Simulation summary

NbFeB (space group P-62m, hexagonal) by r²SCAN → theoretical density 7.94 g/cm3, cohesive energy (E_coh) 6.27 eV/atom, total density of states (TDOS) at EF 0.40 per eV per atom
TiSeS (space group P3m1, trigonal) by HSE06+D3 → theoretical density 4.61 g/cm3, formation energy ΔEcp relative to the most competing phases -1 meV atom⁻¹
ZnI2 (space group I-42d) by r²SCAN+rVV10 → theoretical density 4.90 g/cm3, formation energy ΔEcp relative to the most competing phases -167 meV atom⁻¹, cohesive energy (E_coh) 2.20 eV/atom; vs observed: ZnI2 (I41/acd): density = 4.73 g/cm³ (298 K), cohesive energy = 1.83 eV per atom
Na2NiOsO6 (space group P21/c) by PBE+U → theoretical density 5.68 g/cm3
TlNb6Te3S5 (space group P-6, hexagonal) by r²SCAN → theoretical density 7.09 g/cm3, formation energy ΔEcp relative to the most competing phases 28 meV atom⁻¹, cohesive energy (E_coh) 5.10 eV/atom, total density of states (TDOS) at EF 0.26 per eV per atom
CrF3 (space group R-3c, rhombohedral) by r²SCAN → theoretical density 3.87 g/cm3, formation energy ΔEcp relative to the most competing phases -206 meV atom⁻¹, cohesive energy (E_coh) 4.64 eV/atom; vs observed: density = 3.8 g/cm³ (288 to 298 K), cohesive energy = 4.35 eV per atom (heats of formation)
MgCN2 (space group Pnma, orthorhombic) by r²SCAN → theoretical density 2.53 g/cm3, formation energy ΔEcp relative to the most competing phases 30 meV atom⁻¹, cohesive energy (E_coh) 5.45 eV/atom
RbAuTe (space group Pmma, orthorhombic) by GGA-PBE → theoretical density 5.85 g/cm3, formation energy ΔEcp relative to the most competing phases -100 meV atom⁻¹, cohesive energy (E_coh) 2.77 eV/atom
K2AuP (space group Cmcm) by r²SCAN → theoretical density 4.54 g/cm3, formation energy ΔEcp relative to the most competing phases -60 meV atom⁻¹, cohesive energy (E_coh) 2.73 eV/atom
FeVO(PO4) (space group C2/c, monoclinic) by r²SCAN+U → theoretical density 4.04 g/cm3
NiBe9 (space group R-3m) by r²SCAN → theoretical density 2.88 g/cm3, formation energy ΔEcp relative to the most competing phases 40 meV atom⁻¹, cohesive energy (E_coh) 3.99 eV/atom, total density of states (TDOS) at EF 0.14 per eV per atom
MnAu4 (space group I4/m) by r²SCAN → theoretical density 16.42 g/cm3, formation energy ΔEcp relative to the most competing phases -5 meV atom⁻¹, cohesive energy (E_coh) 3.58 eV/atom, total density of states (TDOS) at EF 0.29 per eV per atom; vs observed: density = 16.7 g/cm³ (ordered tetragonal)
BaCd2P2 (space group P-3m1, trigonal) by r²SCAN → theoretical density 5.47 g/cm3, formation energy ΔEcp relative to the most competing phases -85 meV atom⁻¹, cohesive energy (E_coh) 2.95 eV/atom
CaLa2Cu2O6 (space group I4/mmm, tetragonal) by r²SCAN → theoretical density 6.40 g/cm3, formation energy ΔEcp relative to the most competing phases 9 meV atom⁻¹, cohesive energy (E_coh) 5.71 eV/atom
LaFe5O12 (space group P-31m, trigonal) by r²SCAN → theoretical density 5.38 g/cm3, formation energy ΔEcp relative to the most competing phases 16 meV atom⁻¹, cohesive energy (E_coh) 5.13 eV/atom
Tl2FeAuCl6 (space group I4/mmm) by r²SCAN+U+rVV10 → theoretical density 5.76 g/cm3, formation energy ΔEcp relative to the most competing phases 78 meV atom⁻¹
ScZrAl4 (space group F-43m) by r²SCAN → theoretical density 3.81 g/cm3, formation energy ΔEcp relative to the most competing phases 1 meV atom⁻¹, cohesive energy (E_coh) 4.58 eV/atom, total density of states (TDOS) at EF 0.33 per eV per atom
Tl2Hg3Te2Se2 (space group C2/c) by r²SCAN → theoretical density 8.19 g/cm3, formation energy ΔEcp relative to the most competing phases 1 meV atom⁻¹, cohesive energy (E_coh) 1.99 eV/atom
Ca2CuO2Cl2 (space group I4/mmm, tetragonal) by r²SCAN+rVV10 → theoretical density 3.72 g/cm3, formation energy ΔEcp relative to the most competing phases -4 meV atom⁻¹, cohesive energy (E_coh) 4.82 eV/atom
ordered Sn0.5Ge0.5S (space group Pmc21, orthorhombic) by r²SCAN+rVV10 → theoretical density 4.68 g/cm3, formation energy ΔEcp relative to the most competing phases 20 meV atom⁻¹, cohesive energy (E_coh) 3.81 eV/atom
cubic Li3Bi by r²SCAN+rVV10 → theoretical density 5.13 g/cm3, formation energy ΔEcp relative to the most competing phases -72 meV atom⁻¹; vs observed: density = 5.06 g/cm³ (Fm-3m)
La3CoO6 (space group Cmc21) by r²SCAN+U → theoretical density 6.00 g/cm3, formation energy ΔEcp relative to the most competing phases 9 meV atom⁻¹
double perovskite Ba2YBiO6 by GGA-PBE → theoretical density 6.80 g/cm3, formation energy ΔEcp relative to the most competing phases 11 meV atom⁻¹, cohesive energy (E_coh) 5.33 eV/atom
Ba(OH)2 (space group I4mm, tetragonal) by r²SCAN+rVV10 → theoretical density 4.21 g/cm3, formation energy ΔEcp relative to the most competing phases 93 meV atom⁻¹, cohesive energy (E_coh) 4.41 eV/atom; vs observed: Ba(OH)2 (rhombic): density = 4.5 g/cm³ (293 K)